Computed values

tetragonal LaMgYZn in #99; DFT-r2SCAN; modulus of rigidity (G) 22.8 GPa; elastic modulus (E) 58.4 GPa; Poisson's ratio 0.28; ρ 4.88 g/cm3; bulk modulus of elasticity 44.3 GPa; universal anisotropy index A^U 1.7
triclinic AlCu5Pt4 in #2; DFT-r2SCAN; main component Vzz of the EFG tensor at Al 2.17 ×10²¹ V/m²; asymmetry parameter of the electric field gradient at Al 0.25; magnitude of the Al quadrupole coupling constant 7.70 MHz; highest nuclear quadrupole resonance frequency of aluminum 2.28 MHz
monoclinic C10H6Cd2Cl4CuN4O4 in #15; r2SCAN+rVV10; splitting between the top valence band and the next same-spin band 0.28 eV
Gd2Te4SO14 in P-1; DFT-r2SCAN; Nv at room temperature 5.3e+20 cm^-3; splitting between the top valence band and the next same-spin band 0.00 eV; ΔE to VB top of opposite spin 0.02 eV
tetragonal Al2CuIr2MnTi2 in #115, 193Ir Mössbauer spectroscopy; DFT-r2SCAN; mean isomer shift δ with respect to metallic iridium 1.22 mm/s
orthorhombic KO7P2Y in #63; DFT-r2SCAN; energy separation between the two highest valence bands 0.00 eV
CsBH4 in P42/nmc; DFT-r2SCAN; mean atomic volume 16.4 Å3/atom
tetragonal AuHg2InS4 in #121; r2SCAN+rVV10; mean atomic volume 24.7 Å3/atom
trigonal CrCsF6Mn in #149; r2SCAN+U; saturation magnetization 0.56 T
Sr2PN3 in Cmcm; DFT-r2SCAN; B/G 1.79; vl 6.50 km s⁻¹; speed of sound (transverse waves) 3.68 km s⁻¹; average acoustic velocity 4.10 km s⁻¹; Debye temperature 493 K; minimum phonon thermal conductivity 1.3 W/m-K
triclinic Au3O6Sc in #2; DFT-r2SCAN; effective electron mass at 7° to the [1−10] direction 0.98 m_e; electron effective mass me* at 7° from the (001) normal 3.4 m_e; effective electron mass at 14° to the [110] direction 24 m_e
orthorhombic SnZn2 in #44; DFT-r2SCAN (remark: metallic, and in good metals electrons carry most of the heat); B/G 2.30; vl 3.81 km s⁻¹; speed of sound (transverse waves) 2.00 km s⁻¹; average acoustic velocity 2.24 km s⁻¹; Debye temperature 247 K; minimum phonon thermal conductivity 0.60 W/m-K